Calculated properties

Task: estimate the DFT-PBEsol result for monoclinic Tl2YLuTe3S (Pm, No. 6) (keeping the LaYTl2Te3S lattice).
Answer: calculated minimum direct band gap 1.028 eV